Calculations on a surface Ni atom (bonded to 4 Si, and to O of the adsorbate; 0.1 Å above the adsorbate-free surface's top heavy atom) beside intact adsorbed acetic acid on clean NiSi(010) (Pnma setting, b the shortest axis) (coverage 0.89 per nm²) with r2SCAN on r2SCAN+rVV10 geometries (remark: the thin slab distorts; the surface is metastable, as it has a lower form; at best metastable, as a reacted form is lower) yield a Ni Bader charge (ground state) of -0.34 e and a final-state Bader charge of Ni, including the core-hole charge of 0.03 e.

With r2SCAN on r2SCAN+rVV10 geometries, we obtain for a surface Ni atom (bonded to 6 Al and 4 Ni, and to O of the adsorbate; 0.2 Å below the adsorbate-free surface's top heavy atom; one of 2 alike) beside reacted O2 (split into 2 × O (on Al and Ni)) on clean (110)-oriented NiAl surface (coverage 1.08 per nm²) (remark: other products may be lower) a Ni Bader charge (ground state) of -1.19 e and a final-state Bader charge of Ni, including the core-hole charge of -0.57 e.